Simulation summary

formula  system  functional  remark  result
GaP  Te(P)-V(Ga), charge -2  r²SCAN  such values missed their lab check, which had only other elements; one k-point can split like atoms by about 0.3 eV  initial-state E_B(defective) − E_B(pristine) for P 2p, averaged over 3 atoms 2.7 Å from the defect center -1.38 eV; initial-state E_B(defective) − E_B(pristine) for Ga 2p, averaged over 3 atoms 3.2 Å from the defect center -0.37 eV; initial-state E_B(defective) − E_B(pristine) for Ga 2p, averaged over 6 atoms 3.9 Å from the defect center -0.71 eV; initial-state E_B(defective) − E_B(pristine) for Ga 2p, averaged over 3 atoms 4.6 Å from the defect center -0.75 eV
InP  P(In)-Sn(In), charge +1  r²SCAN  such values missed their lab check, which had only other elements; one k-point can split like atoms by about 0.3 eV  P 2p XPS binding energy shift from the pristine host (initial-state approximation, one atom 1.8 Å away from the defect center) 0.04 eV; P 2p XPS binding energy shift from the pristine host (initial-state approximation, one atom 2.2 Å away from the defect center) 1.72 eV; initial-state E_B(defective) − E_B(pristine) for P 2p, averaged over 2 atoms 2.5 Å from the defect center 0.82 eV; P 2p XPS binding energy shift from the pristine host (initial-state approximation, one atom 3.3 Å away from the defect center) 0.78 eV; initial-state E_B(defective) − E_B(pristine) for In 3d, averaged over 2 atoms 3.5 Å from the defect center 0.50 eV; In 3d XPS binding energy shift from the pristine host (initial-state approximation, one atom 3.9 Å away from the defect center) 0.08 eV